DFT results

DFT-LDA predicts that GaTlLa4Mg2N2 (space group I4/mmm) has a density of states within about 0.4 eV of the Fermi level of 0.528 states/eV per atom.